compound  case  method  remark  length of the shortest molybdenum–molybdenum bond [Å]  Mo-Mo bond length (max) [Å]  Mo–Cl bond length to the adsorbate [Å]
adsorbate-free Mo(110)  surface Mo atom (bonded to 10 Mo, and to Cl of the adsorbate; 0.1 Å above the adsorbate-free surface's top heavy atom; one of 3 alike) beside intact adsorbed SiHCl3, coverage 0.89 per nm²  r2SCAN+rVV10  at best metastable, as a reacted form is lower  2.68  3.18  2.77